Calculated properties

Ni₅Zr in Cmmm, ε_[010] = -0.8%, uniaxial
functional: r2SCAN+SOC
calculated band gap: 0.00 eV
observed: unstrained Ni5Zr (AuBe5 type, F-43m): band gap = 0 eV (a metal, no gap)

InRu₂Ti in Fm3̄m
functional: HISS
calculated band gap: 0.00 eV

Br₅Cs₂MoO in I4mm
functional: DD-PBE0
calculated band gap: 3.84 eV

monoclinic NiO₄W
functional: HSE06
remark: not the ground state
calculated band gap: 3.61 eV
observed: band gap = 2.97 eV (wolframite)

Ag₃TaTe₄ in P4̄3m
functional: LDA
calculated band gap: 1.22 eV

PbSSeSn in P2/m, -1.5% [100] uniaxial strain, lateral dimensions fixed
functional: LDA (VWN)
calculated band gap: 0.00 eV

ordered GaP₀.₄As₀.₄Sb₀.₂ in R3m
functional: HSE06
calculated band gap: 0.52 eV

AlAs₂B in P4̄m2, biaxially strained by -3% in the (100) plane, cell otherwise fixed
functional: PBEsol
calculated band gap: 0.00 eV